DFT results

[PET-MAD-S 1.6 (machine-learned potential)] CsSnH [Ama2], +1.5% shear strain between [010] and [100]: lowest optical phonon at the zone centre (negative if imaginary) = 32.76 cm⁻¹
[HSE06+BSE] HfTi2GeO8 [C2/m]: binding energy of the lowest direct exciton = 0.418 eV, refractive index at 589 nm with excitons = 2.381
[hybrid DFT (HSE06)] RaSnF6 [#148]: computed smallest direct gap = 7.739 eV
[DFT (r2SCAN)] CsRbSe [#131]: computed smallest direct gap = 2.111 eV